Calculated properties

crystal & space group & system & functional & remark & result \\
\hline
Sn3Sb & P4/mmm, no. 123 & - & r²SCAN+rVV10 & - & plasma frequency 8.67 eV; rms electron group velocity at E_F 12.2 ×10⁵ m/s; product of resistivity and mean free path 8.50 ×10⁻¹⁶ Ω m²; lowest Drude plasma frequency 8.35 eV; maximum plasma energy ħω_p 8.83 eV; ρ_0λ along the best axis 8.09 ×10⁻¹⁶ Ω m² \\
LaCuMgSe3 & P21/m & - & DFT (r2SCAN) & - & theoretical energy band gap 1.00 eV \\
Ag3SbTe3 & R-3 & 121Sb Mössbauer spectrum & r²SCAN+rVV10 & - & δ(Sb) relative to InSb -6.45 mm/s; e²qQ for Sb -0.23 mm/s; Sb-site V_zz 0.52 ×10²¹ V/m²; EFG asymmetry parameter η at the Sb site 0.00 \\
Ca2NiIrSb2 & Ibam, no. 72 & - & DFT (r2SCAN) & - & average partial charge on calcium by Bader partitioning 1.35 e; average partial charge on nickel by Bader partitioning -0.22 e; average partial charge on iridium by Bader partitioning -1.05 e; average partial charge on antimony by Bader partitioning -0.72 e \\
Ra4Pd & P2/m, no. 10 & - & r²SCAN+rVV10 & - & per-atom electron population of the occupied Pd(4d) states 9.7; normalized first moment of the occupied Pd 4d projected density of states about E_F -3.04 eV \\
Ba3WO5Br2 & Cmcm, no. 63 & - & r²SCAN shifted to the HSE06 gap & - & static refractive index n(0) 1.87; electronic contribution to the dielectric constant 3.51; real refractive index (589 nm) 1.91; long-wavelength Δn 0.031; double refraction for 589 nm light 0.036; V-number 38 \\
CeRuAsO & P4/nmm, no. 129 & - & DFT (r2SCAN) & - & lightness in the CIE L*a*b* color space 69; a* value 3; yellowness (b*) 7; C* 8 \\
Mg4CuAg3 & P4/mmm, no. 123 & - & DFT (r2SCAN) & - & Cu-site V_zz 0.00 ×10²¹ V/m² \\
Dy2Ni3Si5 & Ibam, no. 72 & - & DFT (r2SCAN) & 4f levels left out & theoretical energy band gap 0.00 eV \\
AgSnO(AsO4) & C2/c, no. 15 & - & r²SCAN shifted to the HSE06 gap & - & refractive index at 589 nm in a direction 54° from the a axis 1.92; refractive index (589 nm, 29° from c) 1.93; refractive index at 589 nm for light polarized along b 1.95 \\
TiPd2In2 & Pmmn, no. 59 & - & DFT (r2SCAN) & - & volume per atom 19.1 Å3/atom \\
Th2CuC2 & I4/mmm, no. 139 & - & DFT (r2SCAN) & - & normalized first moment of the occupied C 2p projected density of states about E_F -2.39 eV \\
Y2Ta4Al3C3 & C2/c, no. 15 & - & DFT (r2SCAN) & - & magnetic moment at the Y site 0.05 Bohr magnetons \\
SrIrAl5 & P4/mmm & - & DFT (r2SCAN) & - & average partial charge on strontium by Bader partitioning 1.08 e; average partial charge on iridium by Bader partitioning -4.98 e; average partial charge on aluminum by Bader partitioning 0.78 e \\
Hf5Al & Cmmm & - & DFT (r2SCAN) & - & product of resistivity and electron mean free path along the least favourable axis 16.7 ×10⁻¹⁶ Ω m² \\
Sc3OsAl3Si2 & P-62m & - & DFT (r2SCAN) & - & ε_2^inter(0.5 eV) 20; ε_2^inter(0.75 eV) 21; ε_2^inter(1 eV) 21; ε_2^inter(1.25 eV) 24; ε_2^inter(1.5 eV) 18; ε_2^inter(2 eV) 22 \\
La3MgAg4 & P4/mmm, no. 123 & - & DFT (r2SCAN) & - & product of resistivity and electron mean free path along the least favourable axis 18.1 ×10⁻¹⁶ Ω m²; spin polarization P of the electric current -2 % \\
CaLa2P2 & P4/mbm, no. 127 & - & r²SCAN+rVV10 & - & plasma frequency 1.77 eV; rms electron group velocity at E_F 3.06 ×10⁵ m/s; product of resistivity and mean free path 50.6 ×10⁻¹⁶ Ω m²; lowest Drude plasma frequency 1.69 eV; maximum plasma energy ħω_p 1.81 eV; ρ_0λ along the best axis 46.3 ×10⁻¹⁶ Ω m² \\
BaAuTeF & P4/nmm, no. 129 & - & r²SCAN+rVV10 & - & heat of formation -2.09 eV per atom \\
tetragonal pentaerythritol (C5H12O4) & - & - & r²SCAN+rVV10 & - & closest H–O contact distance 0.98 Å; closest C–H contact distance 1.09 Å; C–C nearest-neighbor distance 1.53 Å \\
Ni7Pd & Fm-3m & - & DFT (r2SCAN) & - & magnetization 0.73 T; Fermi-level spin polarization -77 % \\
Sc6Pt2C & P21/c, no. 14 & - & DFT (r2SCAN) & - & closest Sc–C contact distance 2.22 Å; closest Sc–Pt contact distance 2.67 Å \\
Li4SeO5 & C2/c, no. 15 & - & hybrid DFT (HSE06) & - & theoretical energy band gap 4.81 eV \\
Sc10B2Cl15 & P-1, no. 2 & - & DFT (r2SCAN) & - & plasma frequency 1.11 eV; rms electron group velocity at E_F 1.63 ×10⁵ m/s; product of resistivity and mean free path 69.6 ×10⁻¹⁶ Ω m²; lowest Drude plasma frequency 0.62 eV; maximum plasma energy ħω_p 1.45 eV; ρ_0λ along the best axis 43.6 ×10⁻¹⁶ Ω m² \\
Ba2In2Bi2As & C2/m, no. 12 & - & r²SCAN+rVV10 & - & heat of formation -0.74 eV per atom \\
BaRhGa6 & P4/mmm & - & DFT (r2SCAN) & - & Ba-site V_zz 3.78 ×10²¹ V/m²; EFG asymmetry parameter η at the Ba site 0.00; Ba quadrupolar coupling magnitude 21.6 MHz; highest nuclear quadrupole resonance frequency of barium 10.8 MHz; Rh-site V_zz -0.15 ×10²¹ V/m²; EFG asymmetry parameter η at the Rh site 0.00 \\
PuNi4 & C2/m & - & DFT (r2SCAN) & - & elastic stiffness C11 242 GPa; elastic stiffness C12 116 GPa; elastic stiffness C13 103 GPa; elastic stiffness C22 228 GPa; elastic stiffness C23 96.1 GPa; elastic stiffness C33 275 GPa \\
WRu3 & I4/mmm, no. 139 & - & DFT (r2SCAN) & - & Ru–Ru nearest-neighbor distance 2.70 Å; closest W–Ru contact distance 2.70 Å \\
RuP3O9 & P-1, no. 2 & - & DFT (r2SCAN) & - & effective density of states in the valence band at 300 K 6.4e+20 cm^-3; energy offset ΔE to the next same-spin valence band 0.11 eV; splitting between the highest spin-up and highest spin-down valence states 0.05 eV \\
La2CuSi2 & C2/m, no. 12 & - & DFT (r2SCAN) & - & average atomic basin volume of lanthanum from Bader analysis 23.8 Å³; average atomic basin volume of copper from Bader analysis 18.3 Å³; average atomic basin volume of silicon from Bader analysis 24.6 Å³ \\
FeAuSn2 & P-3m1, no. 164 & - & DFT (r2SCAN) & - & average partial charge on iron by Bader partitioning 0.18 e; average partial charge on gold by Bader partitioning -0.92 e; average partial charge on tin by Bader partitioning 0.37 e \\
Ba2AgBi2 & C2/m, no. 12 & - & r²SCAN+rVV10 & - & volume per atom 36.5 Å3/atom \\